Q: What does ωB97X-D3(BJ) give for the gas-phase conversion of ZrCl₂I₂ to ZrClI₃ via protonolysis by HI with release of HCl?
A: The Zr-I bond length in the first product (bond formed by the reaction) is 2.64 angstrom, the MBO of the newly formed Zr–I bond in product 1 is 1.22, the Zr Hirshfeld charge (first product) is 0.41 e, the r(H–Cl) for the bond formed in the second product is 1.28 angstrom and the Mayer's bond order for the new hydrogen-chlorine bond in the second-listed product is 0.99.